According to GGA-PBEsol, thortveitite-type Ca2As2O7 (space group C2/m) has an energy of formation of -2.14 eV/atom.
According to LDA, grossite (Al4CaO7) has an energy of formation of -3.43 eV/atom. Experiment gives Al4CaO7 (C2/c) a formation enthalpy of -3994 kJ/mol (298 K).
According to r²SCAN, Ni2SrBaSi2 (space group P4mm) has an energy of formation of -0.52 eV/atom.
According to GGA-PBEsol, Ge3Sn5 (space group P-43m) has an energy of formation of 0.04 eV/atom.
According to r²SCAN, Au2Cu2Mo (space group P-3m1) has an energy of formation of 0.18 eV/atom.
According to HSE06, In2Ti6N (space group P-3m1) has an energy of formation of -0.60 eV/atom.
At the MACE-MPA-0 (machine-learned potential) level, Sn5Mg (space group P-6m2) shows an energy of formation of 0.02 eV/atom.
According to r²SCAN, Hf4TiTaSi4 (space group P4/m) has an energy of formation of -0.84 eV/atom.
At the HSE06 level, PdNiSi (space group P4/nmm) shows an energy of formation of -0.77 eV/atom.
According to LAK, InBPAs (space group Pmm2) has an energy of formation of 0.05 eV/atom.
According to GGA-PBEsol, V3TiC4 (space group Pm-3m) has an energy of formation of -0.62 eV/atom.
According to r²SCAN, GeSi8C (space group R3m) has an energy of formation of 0.20 eV/atom.
At the GGA-PBEsol level, ZnSnSb2 (space group I-42d) shows an energy of formation of -0.02 eV/atom.
According to PET-OMat-S (machine-learned potential), Hf3Zr2TiSn2 (space group Fmmm) has an energy of formation of -0.28 eV/atom.
At the PET-MAD-S 1.6 (machine-learned potential) level, Al4RuY5 (space group P4/mmm) shows an energy of formation of -0.46 eV/atom.
According to HSE06, Ga4BAs4Sb (space group R3m) (remark: doubtful: it includes the strain energy of another functional's geometry) has an energy of formation of -0.17 eV/atom.
According to LDA, PdSi2 (space group Pnnm) (remark: doubtful: it includes the strain energy of another functional's geometry) has an energy of formation of -0.31 eV/atom.
According to HSE06, Mg4PbTe3Se2 (space group C2/m) has an energy of formation of -0.97 eV/atom.
According to GGA-PBEsol, Nb2GaAlCa2O10 (space group C2) has an energy of formation of -2.82 eV/atom.
According to optB86b-vdW, Al2P (space group P-3m1) has an energy of formation of 0.08 eV/atom.
At the LDA level, Sr2Li3NaTe4 (space group Cm) shows an energy of formation of -1.36 eV/atom.
At the r²SCAN level, AgZnSbO4 (space group I-4) shows an energy of formation of -1.10 eV/atom.
According to r2SCAN+rVV10, BaCa2LaNi (space group P4/mmm) has an energy of formation of -0.04 eV/atom.
At the GGA-PBEsol level, Ag2In2AuSb (space group R-3m) shows an energy of formation of -0.03 eV/atom.